Compound & System & Functional & Remark & Result \\
\hline
amorphous SiO2 with 4.1 OH per nm² & reaction [C2H3O2]* + HfCpCl3 → Cl* + [C2H3O2]Hf(C5H5)Cl2 (HfCpCl3 = trichloro(cyclopentadienyl)hafnium) at a full inhibitor layer of acetic acid (bound by AcOH + OH* → C2H3O2* + H2O; 3.4 per nm²), 1.45 nm² cell, gas at 10 Pa & transition-state theory on optB88-vdW//r2SCAN+rVV10 & not checked against measurements; one patch of a glass that a learned potential made; the slab has a lower form; with estimated vibrations & E_A (Arrhenius) for volatile product desorption at 250 °C 1.23 eV; common logarithm of k_des in s⁻¹ for the volatile product at 250 °C 8.0 \\
β-phase Si3N4(0001) covered by 6.0 OH and 6.0 NH per nm² & reaction O-H* + HfCp2Me2 → O-Hf(C5H5)2Me* + CH4 (HfCp2Me2 = bis(cyclopentadienyl)dimethylhafnium), cell footprint 1.50 nm², gas pressure set to 10 Pa & transition-state theory on HSE06-D3(BJ)//r2SCAN+rVV10 & not checked against measurements; the slab has a lower form & E_A (Arrhenius) for volatile product desorption at 250 °C 0.08 eV; common logarithm of k_des in s⁻¹ for the volatile product at 250 °C 12.5 \\
amorphous HfO2 with 6.7 OH per nm² & reaction OH* + BuPO3H2 → O2P(OH)Bu* + H2O (BuPO3H2 = butylphosphonic acid), 1.19 nm² cell, gas at 10 Pa & transition-state theory on optB88-vdW//r2SCAN+rVV10 & not checked against measurements; one patch of a glass that a learned potential made; with estimated vibrations & E_A (Arrhenius) for volatile product desorption at 250 °C 0.51 eV; common logarithm of k_des in s⁻¹ for the volatile product at 250 °C 12.1 \\
amorphous Al2O3 with 7.2 OH per nm² & reaction O-H* + RuCp2 → O-Ru(C5H5)* + CpH (RuCp2 = bis(cyclopentadienyl)ruthenium), 1.11 nm² cell, gas at 10 Pa & transition-state theory on r2SCAN+rVV10 & not checked against measurements; one patch of a glass that a learned potential made; the slab has a lower form & E_A (Arrhenius) for volatile product desorption at 250 °C 0.85 eV; log10 of the attempt frequency for desorption of the volatile product in s⁻¹ at 250 °C 18.5; common logarithm of k_des in s⁻¹ for the volatile product at 250 °C 10.3 \\
a-TiO2 (4.1 OH/nm²) & reaction O-H* + MoO2Cl2 → O-MoO2Cl* + HCl at a full inhibitor layer of 3-hexyne (bound by hexyne + H* → C6H11*; 2.7 per nm²), cell footprint 1.46 nm², gas pressure set to 10 Pa & transition-state theory on HSE06-D3(BJ)//r2SCAN+rVV10 & not checked against measurements; one patch of a glass that a learned potential made; the separated products may be too high; with estimated vibrations & E_A (Arrhenius) for volatile product desorption at 400 °C 0.39 eV; common logarithm of k_des in s⁻¹ for the volatile product at 400 °C 12.1 \\